Computed values

| Formula | Case | Method | Remark | Result |
|---|---|---|---|---|
| clean (110)-oriented NiAl surface | Cl atom (bonded to Al of the surface; one of 2 alike) of reacted SnCl4 (split into Cl3Sn (on Al and Ni) and Cl (on Al and Ni)), coverage 1.08 per nm² | r2SCAN+rVV10 | other products may be lower | r(Cl_ads–Al_surf) 2.27 Å; height along the surface normal, measured from the adsorbate-free slab's topmost heavy atom 2.4 Å |
| hydroxylated MgO(111), with 13.1 bridging OH per nm² | Cl atom (bonded to Al; accepting an H bond from O; one of 3 alike) of intact adsorbed AlCl3, coverage 1.09 per nm² | r2SCAN+rVV10 | - | bond distance R(Cl–Al) 2.27 Å; H···A distance as acceptor A in O–H···A 2.17 Å; height along the surface normal, measured from the adsorbate-free slab's topmost heavy atom 2.6 Å |
| clean (110)-oriented RuAl surface | Cl atom (bonded to Al and 2 Ru of the surface) of reacted MoCl5 (split into Cl4Mo (on Al and Ru) and Cl (on Al and Ru)), coverage 1.00 per nm² | r2SCAN+rVV10 | other products may be lower | r(Cl_ads–Al_surf) 2.34 Å; shortest Cl–Ru bond length to the surface 2.48 Å; Cl-Ru bond length to surface (max) 2.50 Å; height along the surface normal, measured from the adsorbate-free slab's topmost heavy atom 1.9 Å |
| OH-terminated α-cristobalite SiO2(101) bearing 4.9 single Si–OH groups per square nanometer | Cl atom (in AlCl; bonded to Al) of reacted AlCl (turned into AlClHO (with OH from the slab, on O and Si)), coverage 0.61 per nm² | r2SCAN+rVV10 | other products may be lower | bond distance R(Cl–Al) 2.12 Å; height along the surface normal, measured from the adsorbate-free slab's topmost heavy atom 1.8 Å |